{"compound": "tetragonal AlIr₂TaSr", "space_group": "#119", "system": "neutral Ir-site vacancy, 25-atom cell, from the pure elements", "method": "PET-MAD-S 1.6 (machine-learned potential)", "formation energy [eV]": 3.78}
{"compound": "triclinic Ga₅InP₃Sb₃", "space_group": "#1", "system": "neutral In on the Sb site (site 3 of 3), 24-atom cell, from the pure elements", "method": "LDA", "remark": "doubtful: it includes the strain energy of another functional's geometry", "formation energy [eV]": 0.89}
{"compound": "orthorhombic Cu₂TlKCl₄", "space_group": "#23", "system": "(010) face, 11.0 Å film", "method": "r²SCAN", "E_surf [J/m^2]": 0.20}
{"compound": "Rb2CdF4", "space_group": "I4/mmm", "system": "(001) surface, 13.8 Å film", "method": "LDA (VWN)", "remark": "doubtful: it includes the strain energy of another functional's geometry", "E_surf [J/m^2]": 0.26}
{"compound": "tetragonal SnZn₄GeO₈", "space_group": "#119", "system": "Bi substituting for Zn, 1 in 8", "method": "r²SCAN", "substitutional energy [eV]": 3.32}
{"compound": "tetragonal TiHf₂O₆", "space_group": "#136", "system": "(001) face, 4.7 Å film", "method": "HISS", "electron affinity (EA) [eV]": 1.53}
{"compound": "CrB-type AlZr", "method": "SG4", "average DOS within approximately ±0.4 eV of the Fermi level [states/eV per atom]": 0.810}
{"compound": "tetragonal PdCo₃Fe₄", "space_group": "#141", "system": "(110) face, 4.1 Å film", "method": "PBEsol", "net magnetization [μB/atom]": 2.14}
{"compound": "tetragonal tin(IV) sulfide", "space_group": "#122", "method": "GW (G0W0 from r2SCAN)", "calculated largest energy gap near the Fermi level [eV]": 3.277, "calculated energy of the lowest unoccupied state relative to the highest occupied state [eV]": 3.277, "observed": "SnS2 (hexagonal, P-3m1): band gap = 2.3 eV"}
{"compound": "rhombohedral rubidium hafnium chloride", "space_group": "#148", "method": "PET-OMat-S (machine-learned potential)", "atomic volume [Å³ per atom]": 31.5}
{"compound": "monoclinic AgAu₈Pd₂", "space_group": "#12", "system": "(001) face, 12.3 Å film", "method": "PBEsol", "average DOS within approximately ±0.2 eV of the Fermi level [states/eV per atom]": 0.346}
{"compound": "stannite-type copper cadmium tin selenide", "system": "Rh substituting for Sn, 1 in 4", "method": "HSE06", "remark": "doubtful: it includes the strain energy of another functional's geometry", "substitutional energy [eV]": 2.02}